Computed values

r²SCAN predicts that the potassium beryllium oxide K₂BeO₂ [P2₁/c] has an electrons' distance to the next band at their edge of 2.26 eV, a holes' least distance to the next band, among the states near their edge of 0.00 eV, a hole mass in the lightest direction of 2.14 mₑ, a distance from the holes' edge to the other spin's of 0.00 eV and a holes' distance to the next band at their edge of 0.01 eV.
r2SCAN+rVV10 gives the cesium mercury iodide CsHgI₃ [C2/m] an electrons' distance to the next band at their edge of 0.27 eV, a holes' least distance to the next band, among the states near their edge of 0.08 eV, a hole mass in the lightest direction of 0.67 mₑ, a hole mass in the heaviest direction of 2.26 mₑ, a distance from the holes' edge to the other spin's of 0.00 eV and a holes' distance to the next band at their edge of 0.13 eV.
r²SCAN predicts that SnCd₂GeP₄ [I4̄] has an electrons' distance to the next band at their edge of 0.75 eV, a holes' least distance to the next band, among the states near their edge of 0.06 eV, a hole mass in the lightest direction of 0.32 mₑ, a hole mass in the heaviest direction of 0.50 mₑ, a distance from the holes' edge to the other spin's of 0.00 eV and a holes' distance to the next band at their edge of 0.14 eV.
r2SCAN+rVV10 predicts that the copper indium selenide Cu₉In₁₁Se₂₀ [I4̄] has an electrons' distance to the next band at their edge of 0.59 eV, a holes' least distance to the next band, among the states near their edge of 0.90 eV, a hole mass in the lightest direction of 2.05 mₑ, a hole mass in the heaviest direction of 2.66 mₑ, a distance from the holes' edge to the other spin's of 0.00 eV and a holes' distance to the next band at their edge of 1.28 eV.
r²SCAN gives TiPN₃ [C2/c] an electrons' distance to the next band at their edge of 0.75 eV, a holes' least distance to the next band, among the states near their edge of 0.00 eV, a hole mass in the lightest direction of 0.73 mₑ, a hole mass in the heaviest direction of 1.84 mₑ, a distance from the holes' edge to the other spin's of 0.00 eV and a holes' distance to the next band at their edge of 0.02 eV.
r2SCAN+rVV10 predicts that scheelite-type Mo₂YNaO₈ [I4̄] has an electrons' distance to the next band at their edge of 0.50 eV, a holes' least distance to the next band, among the states near their edge of 0.00 eV, a hole mass in the lightest direction of 2.41 mₑ, a hole mass in the heaviest direction of 12.98 mₑ, a distance from the holes' edge to the other spin's of 0.00 eV and a holes' distance to the next band at their edge of 0.00 eV.
r2SCAN+rVV10 gives the strontium yttrium sulfide SrY₂S₄ [Pnma] an electrons' distance to the next band at their edge of 0.55 eV, a holes' least distance to the next band, among the states near their edge of 0.06 eV, a hole mass in the lightest direction of 0.49 mₑ, a hole mass in the heaviest direction of 2.53 mₑ, a distance from the holes' edge to the other spin's of 0.00 eV and a holes' distance to the next band at their edge of 0.23 eV.
r²SCAN predicts that In₂Ge₂O₇ [Fd3̄m] has an electrons' distance to the next band at their edge of 3.38 eV, a holes' least distance to the next band, among the states near their edge of 0.00 eV, a hole mass in the lightest direction of 4.03 mₑ, a hole mass in the heaviest direction of 4.03 mₑ, a distance from the holes' edge to the other spin's of 0.00 eV and a holes' distance to the next band at their edge of 0.00 eV.
r2SCAN+rVV10 gives the calcium rhodium oxide CaRh₂O₄ [Pnma] an electrons' distance to the next band at their edge of 0.66 eV, a holes' least distance to the next band, among the states near their edge of 0.00 eV, a hole mass in the lightest direction of 4.07 mₑ, a hole mass in the heaviest direction of 18.67 mₑ, a distance from the holes' edge to the other spin's of 0.00 eV and a holes' distance to the next band at their edge of 0.04 eV.
r2SCAN+rVV10 predicts that olivine-type Cd₂GeO₄ [Pnma] has an electrons' distance to the next band at their edge of 2.16 eV, a holes' least distance to the next band, among the states near their edge of 0.00 eV, a hole mass in the lightest direction of 1.08 mₑ, a hole mass in the heaviest direction of 6.82 mₑ, a distance from the holes' edge to the other spin's of 0.00 eV and a holes' distance to the next band at their edge of 0.07 eV.
r2SCAN+rVV10 gives CsTlSiSe3 [C2/m] an electrons' distance to the next band at their edge of 1.23 eV, a holes' least distance to the next band, among the states near their edge of 0.11 eV, a hole mass in the lightest direction of 0.89 mₑ, a hole mass in the heaviest direction of 3.81 mₑ, a distance from the holes' edge to the other spin's of 0.00 eV and a holes' distance to the next band at their edge of 0.26 eV.
r2SCAN+rVV10 predicts that Al₂MgTe₂S₂ [R3̄m] has an electrons' distance to the next band at their edge of 0.20 eV, a holes' least distance to the next band, among the states near their edge of 0.00 eV, a hole mass in the lightest direction of 0.64 mₑ, a hole mass in the heaviest direction of 2.89 mₑ, a distance from the holes' edge to the other spin's of 0.00 eV and a holes' distance to the next band at their edge of 0.00 eV.